Calculated properties

Formula  Space group  Case  Theory  Remark  Result  measured
GeSiO4  C2  F_i^{0} defect, simulation box of 36 atoms  r²SCAN  -  maximum atomic displacement in the host lattice 0.471 Å  -
Sc2GaAlO6  Cm  N_O defect (next to 1 Al, 1 Ga and 2 Sc), substituted fraction x = 1/24  r²SCAN  -  net magnetic moment of the simulation cell (spin only) 1 μ_B; maximum local spin moment 0.547 μ_B  -
Li4RhH4  I4/m  (001) slab, 6.0 Å thick film  revPBE  -  work function Φ 2.93 eV  -
NbWO4  P-6m2  -  vdW-DF-cx  doubtful  density of states within about 0.4 eV of the Fermi energy 0.327 states/eV per atom  -
In2TeSe  R3m  nanosheet, layer number N = 1  revPBE+D3  doubtful  EA 3.76 eV  -
Bi2Sb2SeTe5  C2/m  -  PET-MAD-S 1.6+D3(BJ) (machine-learned potential)  -  heat of formation -0.26 eV atom⁻¹  -
Cd2MgSeTe2  P3m1  (11-20) surface, 4.5 Å film  HSE06@PBE  -  computed energy gap 2.89 eV  -
fcc Au  -  (001) slab, 10.2 Å thick film  GGA-PBEsol  -  density of states within about 0.2 eV of the Fermi energy 0.265 states/eV per atom  -
Ta2VNbO10  Amm2  -  WC  -  electron effective mass m* 1.13 m₀  -
alpha-MoSi2  I4/mmm  (001) slab, 3.9 Å thick film  LDA  -  work function Φ 4.66 eV  MoSi2 (I4/mmm): work function = 4.73 eV
MoReS4  Cm  sheet, 2 layers  PBE+D3(BJ)  -  cleavage energy E_cl 0.59 J/m²  -
Mn2CoNi  Pmmm  -  PW91  -  density of states within about 0.4 eV of the Fermi energy 1.492 states/eV per atom  -